Calculated properties

r²SCAN gives Hf3ZrO8 (No. 1) (under biaxial strain of +1.5% in the (001) plane) (remark: doubtful) a total energy per atom referenced to zero strain of 6.949 meV atom⁻¹.
MACE-MPA-0+D3(BJ) (machine-learned potential) gives NaBaZrBiO6 (No. 131) a mean atomic volume of 14.9 Å3/atom.
GW (G0W0@PBE) predicts that Al2B2N3P (No. 25) (at 2 GPa) has a computed smallest direct gap of 2.889 eV.
GGA-PBEsol gives Cr2CN (No. 166) (FM spin arrangement) a computed E_gap of 0.00 eV.
SCAN gives PtPdSi2 (No. 31) ((100) plane strained biaxially by +2.4%, remaining dimensions unchanged) a near-Fermi-level density of states (DOS, window half-width ≈ 0.2 eV) of 0.241 states/eV per atom.
mBJ gives ScAl3O6 (Cm) (remark: doubtful) a me* of 2.12 m0.
WC predicts that ScVSi2 (No. 26) (under uniaxial strain of +1.5% in the [001] direction) has a near-Fermi-level density of states (DOS, window half-width ≈ 0.2 eV) of 0.372 states/eV per atom.
LDA gives In3Ga2Al2P7 (No. 160) a mean atomic volume of 21.9 Å3/atom.
GGA-PBE gives CoAgSi2 (No. 31) a mass density of 6.495 g cm⁻³, a mean nearest-neighbour distance of 2.364 Å, a unit-cell edge length a of 3.199 Å, a cell parameter along the b axis of 5.755 Å, a c-axis lattice parameter of 6.194 Å and an average distance from the Ag site to its 10 nearest neighbors of 2.697 Å.
PBE+D2 gives MoSTe (No. 160) (at 4 GPa) (remark: doubtful: the gap is so narrow that the bands may be inverted) a me* of 0.56 m0.
r2SCAN+rVV10 gives MoReS2Te2 (No. 44) (under biaxial strain of +1.2% in the (001) plane) a near-Fermi-level density of states (DOS, window half-width ≈ 0.4 eV) of 0.422 states/eV per atom.
GGA-PBEsol predicts that ZrTi3O8 (No. 115) has a mean atomic volume of 12.0 Å3/atom.